Ba5Se4Te (Immm), (100) facet, thickness t = 9.4 Å
functional: GGA-PBEsol
surface energy: 0.61 J/m²

CsMnBiCl6 (P312), neutral Bi interstitial, 27-atom cell
functional: GGA-PBEsol
largest shift of a host atom: 1.916 Å

Ga2SiS (I-42d), Zn substituting for Ga, 1 in 20
functional: vdW-DF2
remark: doubtful: it includes the strain energy of another functional's geometry
substitution energy: 0.56 eV

Ga2PbSiV8 (I4/mmm)
functional: MS-PBEl
formation energy: -0.14 eV per atom

Cd3HgZnS5 (P1), Ga substituting for Cd (site 1 of 3), 1 in 9
functional: HSE
remark: doubtful: it includes the strain energy of another functional's geometry
substitution energy: 0.93 eV

AsGa2P, (110) film, approx. thickness 10 Å, Sb instead of the outermost As
functional: HISS
ionization energy: 5.21 eV

SeTe3W2 (P2/m), sheet, 4 ML
functional: LDA
theoretical band gap: 0.82 eV

Al2As6Ga3In (C2), Tl_Ga defect (site 1 of 2), 1/12 substitution
functional: r²SCAN
lattice constant a: 12.87 Å
lattice constant b: 5.768 Å
lattice constant c: 8.147 Å
mean distance from the doped site to its 4 nearest neighbours: 2.662 Å
change in volume per atom: 1.193 %